* silicon, Cu_Si, charge +1, spin 1, about C3v symmetry, nucleus: Si with 4 Si at 2.35 to 2.39 Å, 3.87 Å from the atom with the most spin, mean of 3 alike: PBEsol on HSE06 geometries (remark: the ground state is unsure) atomic spin population (Voronoi partitioning) 0.018 electrons
* m-hafnia, (Si_Hf–V_O) defect complex, charge -1, spin 1/2, on the O site with 3 Hf at a mean 2.08 Å, about C1 symmetry, nucleus: Hf with 7 O at 2.03 to 2.25 Å, 3.41 Å from the atom with the most spin: r2SCAN on HSE06 geometries atomic spin population (Voronoi partitioning) 0.010 electrons
* quartz (silicon dioxide) (P3221), (F_i–H_i) defect complex, charge +1, spin 1/2, about C1 symmetry, nucleus: F with 1 Si at 1.63 Å, part of the defect, 2.08 Å from the atom with the most spin: PBEsol on HSE06 geometries (remark: HSE06, which gave the structure, may spread the hole too far) atomic spin population (Voronoi partitioning) 0.160 electrons
* β-Si3N4 (P63/m), C on Si's site, charge -1, spin 1/2, about C1 symmetry, nucleus: Si with 4 N at 1.72 to 1.74 Å, 2.52 Å from the atom with the most spin: r2SCAN on HSE06 geometries (remark: this charge is never the stable one) atomic spin population (Voronoi partitioning) 0.034 electrons
* 4H-silicon carbide, (V_C–V_Si) defect complex, 4H polytype, charge -3, spin 1/2, on the hexagonal site of C and the quasi-cubic site of Si, about Cs symmetry, nucleus: Si with 4 C at 1.87 to 1.90 Å, 6.2 Å from the atom with the most spin, mean of 2 alike: DFT-HSE06 atomic spin population (Voronoi partitioning) 0.010 electrons, local s-channel spin population (PAW-sphere projection) 0.002 electrons, p contribution to the site's PAW-sphere spin magnetisation 0.003 electrons, N_d↑ − N_d↓ in the atom's PAW sphere 0.001 electrons